Calculations on Ag solute atom at a CSL interface of Mo(110) and Ru(0001) (solute on the most compressed Mo site, 1 solute per 1.05 nm², 15:16 surface-cell match, 24.7° rotation, Ru strained 3% and 0.9%) with r²SCAN (remark: not checked against measurements; an idealized interface, with no sites tried inside the Ru) yield a segregation energy ΔE<sub>seg</sub> from a bulk Mo substitutional site (negative if bound) of -0.23 eV. With DD-r²SCAN, we obtain for fluorine on the oxygen site (F<sub>O</sub>) in theta-alumina (at the O site with 3 Al neighbors (average distance 1.79 Å), spin moment 1 μB in the 0 charge state and 0 μB in the -1 charge state, with the -1 charge state in a metastable structure) (remark: one charge is never the lowest (negative U)) a (0/-) defect level above the top of the valence band of 7.22 eV and a (0/-) defect level below the bottom of the conduction band of 1.43 eV. With r²SCAN, we obtain for an O atom (bonded to 1 In and 3 Zn at 2.04 to 2.14 Å) in amorphous indium zinc oxide with an atomic In:Zn ratio of 1:1 (pristine, quenched model 6) (remark: such values missed their lab check; a learned potential made the glass) a NQCC C_Q for ¹⁷O of -2.53 MHz and a η (EFG) of 0.75. Calculations on the aqueous oxidation of the Si-C bond of Si(OH)F2-CH2SiH3 (a cluster model of SiC or SiCO) by H2SO5 (3 further explicit waters, etchant at 1 mol/L, its parts already together, multistep oxidation) with ωB97M-V/SMD//B3LYP-D4 (remark: this method missed its lab check; the change with temperature is unreliable; probably too high, as this functional overestimates saddles with a long O-O bond) yield a Gibbs free energy barrier at 80 °C (largest rise from the reactants or any preceding minimum) of 143.5 kJ/mol, a log₁₀(k<sub>TST</sub>/s⁻¹) per bond (80 °C, [preassociated etchant] = 1 M) of -8.4, a Gibbs free energy barrier at 130 °C (largest rise from the reactants or any preceding minimum) of 152.1 kJ/mol and a log₁₀(k<sub>TST</sub>/s⁻¹) per bond (130 °C, [preassociated etchant] = 1 M) of -6.8. Calculations on the reaction CH3CH2I* → CH3CHI* + H* on Ir(111) precovered with 2.9 PF3 per nm² (1.03 nm² cell) with harmonic transition-state theory on RPBE//rev-vdW-DF2 (remark: an adsorbed state may be short-lived; further bonds break past the saddle) yield a lg(k<sub>rev</sub>/s⁻¹) at 300 °C, site-normalised, unit coverages of 7.3. With r²SCAN+rVV10, we obtain for the band of the rock of CH3 bonded to C (the highest in wavenumber of 3 such; one mode per cell) at the reacting site after the step AlMe2(OiPr) → AlMe(OiPr)* + Me* on pristine Mo(110) (1.1 nm² supercell) (remark: such values missed their lab check in r2SCAN+rVV10; the product may have lower forms) a band position (harmonic approximation) of 1183 cm⁻¹ and an ω<sub>harm</sub> (D in place of H) of 1011 cm⁻¹. Calculations on selenium on the oxygen site (Se<sub>O</sub>) in ordered Hf<sub>0.5</sub>Zr<sub>0.5</sub>O<sub>2</sub> (No. 65) (Wyckoff 4j, CN = 2 (Hf) + 1 (Zr), ⟨d⟩ = 2.10 Å) with DD-RSH-CAM yield a (4+/0) defect level above the top of the valence band of 2.93 eV and a (4+/0) defect level below the bottom of the conduction band of 3.59 eV. Calculations on a Zn atom (neighbours O at 1.93, 2.06, 2.08 and 2.10 Å; H at 1.68 Å; nearest metal Ga at 2.96 Å; 1.68 Å from the defect) at an O vacancy holding one H (charge -1; as H on metal; the missing O was bonded to 2 Ga and 1 Zn; nearest metals Ga at 1.5 Å, Ga at 1.5 Å, Zn at 2.1 Å, Zn at 3.5 Å and Zn at 3.6 Å) in a-InGaZnO (In:Ga:Zn = 1:4:1) with LAK on r²SCAN geometries (remark: such values missed their lab check; a learned potential made the glass; metals trap two of the electrons, and in HSE06 such forms are almost never as stable as charge +1) yield a ⁶⁷Zn NQCC (C_Q) of -9.2 MHz and a η (EFG) of 0.83.